First-principles data

HSE06 run on CsCu₂I₃ (Cmcm, No. 63) finished: computed energy band gap = 3.2 eV
DD-r2SCANH with spin-orbit coupling run on NaScZr₂N₄ (R3̄m, No. 166) finished: computed energy band gap = 2.5 eV